Simulation summary

- CaCoO₈Se₂ [R3̄]: r2SCAN+U absolute difference between majority- and minority-spin VBM energies 0.29 eV, CBM offset between the two spin channels 0.09 eV
- Cs₃F₆Mn [I4/mmm]: r2SCAN+U CBM effective mass 3.50 m0
- HfPd₆Sc₅ [Immm]: r2SCAN elastic stiffness C11 182 GPa, elastic stiffness C12 101 GPa, elastic stiffness C13 94.6 GPa, elastic stiffness C22 167 GPa, elastic stiffness C23 102 GPa, elastic stiffness C33 174 GPa
- La3Zn2In3 [Immm]: r2SCAN free-carrier plasma frequency 3.11 eV, rms band velocity at the Fermi level 4.55 ×10⁵ m/s, product of electrical resistivity ρ and carrier mean free path λ 25.3 ×10⁻¹⁶ Ω m², minimum plasma energy ħω_p 2.33 eV, maximum Drude plasma frequency 3.74 eV, resistivity–mean free path product along the best axis 19.2 ×10⁻¹⁶ Ω m²